Within r²SCAN, ScPb2SbO6 (I4/mmm) is found to have a lattice constant a of 5.732 Å, a lattice constant c of 8.106 Å, a density of 8.443 g/cm³ and a mean distance to the nearest neighbour of 2.163 Å.
Within r²SCAN, PbMgLi4O4 (C2/m) (remark: doubtful: it includes the strain energy of another functional's geometry) is found to have a formation energy of -1.88 eV per atom.
Within GGA-PBEsol, ZnMgSi2O6 (R3) (remark: doubtful) is found to have a hole mass (harmonic mean over directions) of 2.194 m_e.
VLi5Si2O8 (C2) was studied in PBE+U, where its computed gap between filled and empty bands at the mesh's k-points, which can be wider than the band gap (0 if under 0.1 eV) equals 2.55 eV.
YInN2 (P4/mmm) (-2% uniaxial strain along [110]) was studied in PET-MAD-S 1.6 (machine-learned potential), where its volume equals 13.6 Å³ per atom.
When unstrained ZnTiO3 (R-3) is measured, the density is 5.12 g/cm³ (298 K). When unstrained ZnTiO3 (ilmenite, R-3) is measured, a = 5.08, c = 13.933 Å. Within GGA-PBE, ilmenite-type ZnTiO3 (R-3) (+0.8% uniaxial strain along [11-20]) is found to have a lattice constant a of 5.118 Å, a lattice constant c of 14.03 Å, a density of 5.018 g/cm³, a mean distance to the nearest neighbour of 1.917 Å, a shortest distance from Zn to its first shell of neighbours of 2.039 Å and a longest distance from Zn to its first shell of neighbours of 2.287 Å.
Within r²SCAN, Al6PAs5 (Pm) (-4.5% biaxial strain in (001), no Poisson relaxation) is found to have a hole mass (harmonic mean over directions) of 0.303 m_e, an energy relative to the unstrained cell of 62.15 meV/atom and a mean in-plane stress, positive in tension of -10.77 GPa.
Within GGA-PBEsol, double perovskite AgRb2SbCl6 is found to have a hole mass (harmonic mean over directions) of 0.348 m_e.